Computed values

At the r2SCAN level, monoclinic Eu(SO₄)(OH) in P2₁/c shows a H–O nearest-neighbor distance of 0.97 angstrom, a S–O nearest-neighbor distance of 1.46 angstrom and a Eu–O nearest-neighbor distance of 2.34 angstrom.
At the r²SCAN+rVV10 level, orthorhombic AgSe in Cmcm shows a CIELAB lightness L* of 54, a CIELAB a* of -3, a b* of -5 and a CIELAB chroma C* of 6.